formula & system & functional & result \\
\hline
second intermediate on the aqueous F⁻ pathway for breaking the Si-Ge bond of the Si(OH)3-Ge(SiH3)3 cluster representing SiGe & 3 further explicit waters, etchant at 1 mol/L, associative path; at this point: with the bond broken and a new group on the center & B3LYP-D4/C-PCM & Si–Ge distance to the leaving group 4.261 angstrom; silicon–fluorine distance in the new bond 1.612 angstrom; angle between the newly formed bond and the leaving-group bond 119 ° \\
the intermediate in the aqueous oxidation of the Si-Ge bond of SiH(GeH3)2-GeH3 (a cluster model of SiGe) by H2O2 with F⁻ & 3 further explicit waters, etchant at 1 mol/L, its parts already together, multistep oxidation; at this point: adduct & B3LYP-D4/C-PCM & Si–Ge distance to the leaving group 2.406 angstrom; silicon–oxygen distance in the new bond 1.911 angstrom; angle between the newly formed bond and the leaving-group bond 86 ° \\
the intermediate in the aqueous oxidation of the Si-Ge bond of Si(GeH3)2(OH)-GeH3 (a cluster model of SiGe) by H2O2 with HCl & 3 further explicit waters, etchant at 1 mol/L, its parts already together, multistep oxidation; at this point: adduct & B3LYP-D4/C-PCM & Si–Ge distance to the leaving group 2.405 angstrom \\